CrO2Cl2/α-cristobalite SiO2(101), single-silanol density 4.9 nm⁻² (non-dissociative adsorption, θ = 0.61 nm⁻²) was studied in HSE06-D3//r²SCAN+rVV10 (remark: the same calculation in r2SCAN+rVV10 missed its lab check), where its binding energy to the surface (negative if bound) equals -0.54 eV.

Within ωB97M-V//ωB97X-D3(BJ), the gas-phase dissociation MoO2Cl(NMe2)⁺ → MoO2Cl⁺ + NMe2 (remark: not checked against measurements) is found to have a dissociation energy D_0 of 3.90 eV.

Ti(cyclo[CCHCHCHCHCH])(C6H6) adsorbed on Si-terminated C54-TiSi2(111) precovered with 15.4 Si per nm² (1.82 nm² surface supercell) was studied in RPBE//rev-vdW-DF2 (remark: the same calculation in rev-vdW-DF2 missed its lab check on clean surfaces; the surface itself rearranges; the layer rearranges into a lower form than its reference; the layer is metastable; it binds differently on the clean surface), where its ΔΔE_ads vs. clean surface (positive = weaker binding) equals -0.71 eV.

a cluster of 2 Au atoms on the clean β-Si3N4(0001) surface (most favorable lying-down configuration) was studied in r²SCAN+rVV10 (remark: the surface is metastable, as it has a lower form; the flat form isn't level), where its closest Au···Au contact within the cluster equals 2.81 Å, its shortest distance to a surface N atom equals 2.18 Å, its Bader charge transfer from the cluster to the support (positive when the cluster loses electrons) equals -0.47 e, its cluster net spin magnetic moment from Hirshfeld analysis equals 0.0 μB and its adhesion energy relative to the free cluster frozen in its supported geometry (positive = bound) equals 4.55 eV.